With PBEsol on HSE06 geometries, we obtain for Be on Si's site in diamond cubic Si (Fd-3m) (charge -1, spin 1/2, about C3v symmetry, nucleus: Be with 4 Si at 2.20 to 2.37 Å, part of the defect, 2.37 Å from the atom with the most spin) (remark: probably depends on the cell's size) an A_iso(⁹Be) of -1.51 MHz, a dipolar hyperfine coupling constant T of ⁹Be (A∥ = a_iso + 2T) of -1.00 MHz, an e²qQ/h (⁹Be) of 0.59 MHz and a site spin magnetisation (Voronoi-cell integration) of 0.073 electrons.